Calculated properties

According to PBEsol, C_P (6-fold site) in TiCo6P4 (space group #187) (1/12 substitution) has a substitution energy of 2.7 eV. According to LAK, Zr substituting for V in 1T-VSe2 (space group P-3m1) (1 in 9) (remark: not the ground state; doubtful) has a density of states within about 0.4 eV of the Fermi level of 0.611 states/eV per atom. According to r2SCAN, Fe substituting for Mg in Mg3N2 (space group Ia-3) (1 in 24) has a substitution energy of 2.1 eV. At the PBEsol level, Be_Ru in B2 TiRu (1/16 substitution) shows a density of states within about 0.4 eV of the Fermi level of 0.338 states/eV per atom.